Calculated properties

- Sr$_{2}$Ir$_{3}$PdAs$_{4}$ in P-4m2, No. 115: DFT-r2SCAN absorption cross section per particle volume (C$_{abs}$/V) for a small sphere immersed in water, 400 to 700 nm 25 μm²/μm³, absorption cross section per particle volume (C$_{abs}$/V) for a small sphere immersed in water, 700 to 1350 nm 6.6 μm²/μm³
- ScCoPtGa in F-43m: DFT-r2SCAN absorption cross section per particle volume (C$_{abs}$/V) for a small sphere immersed in water, 400 to 700 nm 15 μm²/μm³, absorption cross section per particle volume (C$_{abs}$/V) for a small sphere immersed in water, 700 to 1350 nm 5.3 μm²/μm³